Formula & Symmetry & Case & Method & Result \\
\hline
HfNbSe2Te2 & P-3m1 & - & r2SCAN+rVV10 & density of states within about 0.2 eV of the Fermi level 0.543 states/eV per atom \\
Rh$_4$Cr & I4/m & -0.5% uniaxial strain along [100] & WC & density of states within about 0.2 eV of the Fermi level 1.062 states/eV per atom; spin polarisation near the Fermi level 21.50 %; largest spin moment on one atom 2.215 μB \\
PbSnSi & Imm2 & on the lattice of SnGeSi & PBEsol & density of states within about 0.2 eV of the Fermi level 0.194 states/eV per atom \\
AgGaSe$_2$ (silver gallium selenide) & R-3m & - & r2SCAN+D3(BJ) & density of states within about 0.2 eV of the Fermi level 0.229 states/eV per atom; mean Fermi velocity 4.232 10⁵ m/s \\
PtSi$_2$ & Fm-3m & - & optB86b-vdW & density of states within about 0.2 eV of the Fermi level 0.307 states/eV per atom \\
BaIn2 & Imma & +1.5% biaxial strain in the (001) plane & mBEEF & density of states within about 0.2 eV of the Fermi level 0.201 states/eV per atom; energy relative to the unstrained cell 2.277 meV/atom; mean in-plane stress, positive in tension 0.826 GPa \\
RhAs & P63/mmc & on the lattice of RhSb & r2SCAN+SOC & density of states within about 0.2 eV of the Fermi level 0.695 states/eV per atom; mean Fermi velocity 5.480 10⁵ m/s \\
Al$_4$NAs$_2$Bi & I-4 & - & AM05 & density of states within about 0.2 eV of the Fermi level 0.121 states/eV per atom \\
Zn$_2$Cu$_2$MgSr & P-3m1 & - & PBEsol & density of states within about 0.2 eV of the Fermi level 0.445 states/eV per atom; Drude plasma energy (mean over directions) 5.916 eV; Drude plasma energy (in the basal plane) 6.763 eV; Drude plasma energy (along c) 3.678 eV; resistivity times mean free path, ρλ (mean over directions) 11.75 10⁻¹⁶ Ω m²; resistivity times mean free path, ρλ (in the basal plane) 9.302 10⁻¹⁶ Ω m² \\
NbTiMo2 & F-43m & on the lattice of NbWMo2 & mBEEF & density of states within about 0.2 eV of the Fermi level 1.026 states/eV per atom; mean Fermi velocity 5.361 10⁵ m/s \\
CrB-type YGe & Cmcm & +1.2% shear strain between [010] and [100] & r²SCAN & density of states within about 0.2 eV of the Fermi level 0.456 states/eV per atom; mean Fermi velocity 4.969 10⁵ m/s; energy relative to the unstrained cell 0.565 meV/atom; shear stress 0.659 GPa \\
Ba2SrNa & Pmmm & on the lattice of Ba2SrCa & PBEsol & density of states within about 0.2 eV of the Fermi level 1.154 states/eV per atom; mean Fermi velocity 2.850 10⁵ m/s; Drude plasma energy (mean over directions) 2.579 eV; resistivity times mean free path, ρλ (mean over directions) 28.16 10⁻¹⁶ Ω m² \\
Ta4TiW5 & P4/mmm & - & PBEsol & density of states within about 0.2 eV of the Fermi level 0.885 states/eV per atom; shear modulus (Hill average) 73.73 GPa; Young's modulus (Hill average) 201.5 GPa; elastic constant C11 365.8 GPa; elastic constant C12 184.1 GPa; elastic constant C13 201.9 GPa \\
MoRhNi & P63/mmc & - & WC & density of states within about 0.2 eV of the Fermi level 1.579 states/eV per atom; spin polarisation near the Fermi level 12.39 %; largest spin moment on one atom 0.293 μB \\
Ba2PtAgN & P4/mmm & - & PBEsol & density of states within about 0.2 eV of the Fermi level 0.395 states/eV per atom; shear modulus (Hill average) 30.40 GPa; Young's modulus (Hill average) 78.60 GPa; elastic constant C11 94.99 GPa; elastic constant C12 23.17 GPa; elastic constant C13 32.94 GPa \\
ordered GaAs$_{0.4}$Sb$_{0.6}$ & R3m & - & r²SCAN & density of states within about 0.2 eV of the Fermi level 0.022 states/eV per atom \\
NbRu2 & Fd-3m & - & PBEsol & density of states within about 0.2 eV of the Fermi level 1.202 states/eV per atom; shear modulus (Hill average) 110.2 GPa; Young's modulus (Hill average) 292.2 GPa; elastic constant C11 391.9 GPa; elastic constant C12 225.0 GPa; elastic constant C44 132.7 GPa \\
VSn2S3Se3 & R3 & +2.4% biaxial strain in the (0001) plane, other dimensions held & r2SCAN+D3(BJ) & density of states within about 0.2 eV of the Fermi level 0.285 states/eV per atom; energy relative to the unstrained cell 12.45 meV/atom; mean in-plane stress, positive in tension 3.409 GPa \\
V$_2$B$_3$ & Cmcm & +1% biaxial strain in the (001) plane & r²SCAN & density of states within about 0.2 eV of the Fermi level 0.388 states/eV per atom; energy relative to the unstrained cell 3.524 meV/atom; mean in-plane stress, positive in tension 6.652 GPa \\
AlNiRuNb & I-4m2 & at 2 GPa & r²SCAN & density of states within about 0.2 eV of the Fermi level 0.594 states/eV per atom; mean Fermi velocity 2.462 10⁵ m/s \\
Sc$_3$SbSe$_2$ & Immm & at 0.5 GPa & LDA & density of states within about 0.2 eV of the Fermi level 0.551 states/eV per atom \\
VTiGe & P4/nmm & +1.2% shear strain between [001] and [110] & SG4 & density of states within about 0.2 eV of the Fermi level 0.542 states/eV per atom; energy relative to the unstrained cell 0.618 meV/atom; shear stress 1.108 GPa \\
SnSc$_2$ & P6$_3$/mmc & - & HSE12+SOC & density of states within about 0.2 eV of the Fermi level 0.965 states/eV per atom \\
NiSc$_2$Mg & P4/mmm & - & r²SCAN & density of states within about 0.2 eV of the Fermi level 0.711 states/eV per atom; mean Fermi velocity 3.698 10⁵ m/s; Drude plasma energy (mean over directions) 4.358 eV; Drude plasma energy (in the basal plane) 4.635 eV; Drude plasma energy (along c) 3.745 eV; resistivity times mean free path, ρλ (mean over directions) 11.90 10⁻¹⁶ Ω m² \\